Computed values

1. ZnMgSe2 in P-4m2, substitutional Sb on the Mg site (Sb_{Mg}), ordered alloy: r²SCAN+rVV10 distance from the Sb atom to its nearest neighbour, Se (charge +3) 2.53 Å, displacement of the Sb atom from the lattice site (charge +3) 0.01 Å, distance from the Sb atom to its nearest neighbour, Se (charge +1) 2.76 Å, displacement of the Sb atom from the lattice site (charge +1) 0.03 Å, distance from the Sb atom to its nearest neighbour, Se (charge 0) 2.73 Å, displacement of the Sb atom from the lattice site (charge 0) 0.80 Å